Calculated properties

Q: What does r2SCAN give for Au6CaSr8 (space group R-3) (non-spin-polarized)?
A: The mass density is 6.49 g/cc, the atomization energy per atom is 3.17 eV/atom and the density of states at the Fermi level is 0.526 per eV per atom.

Task: estimate the r2SCAN result for MoYN2 (space group P2/c).
Answer: mass density 7.31 g/cc, energy relative to the most stable decomposition products 177 meV per atom and atomization energy per atom 5.97 eV/atom

Task: estimate the r2SCAN result for Zn3Mg2SeS4 (space group I-4m2).
Answer: mass density 3.51 g/cc, energy relative to the most stable decomposition products 40 meV per atom and atomization energy per atom 3.40 eV/atom

Experiment gives HfSe2 (P-3m1) a density of 7.46 g/cm³.
Q: What does vdW-DF-cx give for 1T-HfSe2 (space group P-3m1)?
A: The mass density is 7.64 g/cc and the energy relative to the most stable decomposition products is -147 meV per atom.